Formula & Symmetry & Method & Hole eff. mass (directional harmonic avg.) [mₑ] \\
\hline
rutile tin dioxide & P4₂/mnm & r2SCAN & 1.426 \\